Formula; Case; Functional; Shortest Hf–H distance [angstrom]
gaseous HfH4⁺; doublet, rearranged, cation of: hafnium tetrahydride; ωB97X-D3(BJ); 1.799